Computed values

We ran r2SCAN on Li4Ge5O12 in P-1 (remark: no self-trapped carrier was found) and found that its electron self-trapping energy is 0.00 eV and its self-trapping energy of an electron on a metal or metalloid is 0.00 eV. We ran r2SCAN on SrIn2O4 in Pnma (remark: no self-trapped carrier was found) and found that its electron self-trapping energy is 0.00 eV and its self-trapping energy of an electron on a metal or metalloid is 0.00 eV. We ran r2SCAN on SrCaTi2O6 in Pmc21 (remark: no self-trapped carrier was found) and found that its electron self-trapping energy is 0.00 eV and its self-trapping energy of an electron on a metal or metalloid is 0.00 eV. We ran r2SCAN on KVO3 in Pbcm and found that its electron self-trapping energy is 0.69 eV, its depth of the self-trapped electron's level is 1.68 eV and its depth of the level of an electron self-trapped on V is 1.68 eV. When Ba2ZnMoO6 in R-3m is calculated with r2SCAN, the electron self-trapping energy is 0.49 eV and the depth of the self-trapped electron's level is 1.27 eV. We ran r2SCAN on ordered Ge0.75Si0.25O2 in P3221 (remark: no self-trapped carrier was found) and found that its electron self-trapping energy is 0.00 eV. When ZnIn2GeN4 in I-42m is calculated with r2SCAN (remark: no self-trapped carrier was found), the electron self-trapping energy is 0.00 eV and the self-trapping energy of an electron on a metal or metalloid is 0.00 eV. When Ba3SrNb2O9 in P-3m1 is calculated with r2SCAN, the electron self-trapping energy is 0.28 eV, the depth of the self-trapped electron's level is 0.93 eV and the self-trapping energy of an electron on a metal or metalloid is 0.28 eV.